hafnium(III) nitride (HfN) in No. 194, -2.25% uniaxial strain along [0001], other dimensions held by DFT-PBEsol (remark: doubtful) -> average vF 5.162 10⁵ m/s